DFT results

Compound & System & Theory & Remark & Quadrupole coupling C_Q of ⁶⁷Zn [MHz] \\
\hline
amorphous indium zinc oxide with an atomic In:Zn ratio of 1:1 & Zn atom (bonded to 4 O at 1.95 to 2.16 Å), sample 3, generated by quenching, no defect introduced & r2SCAN with semicore states & such values missed their lab check; a learned potential made the glass & 53.3 \\
a-InGaZnO (In:Ga:Zn = 2:1:1) & Zn atom (bonded to 4 O; 3.99 Å from the defect) at an O vacancy holding two H (charge +2; as one H on metal and a hydroxyl; the missing O was bonded to 4 In; nearest metals In at 2.0 Å, In at 2.3 Å, In at 2.4 Å, In at 2.7 Å and In at 3.6 Å) & LAK on r2SCAN geometries & such values missed their lab check; a learned potential made the glass & 18.3 \\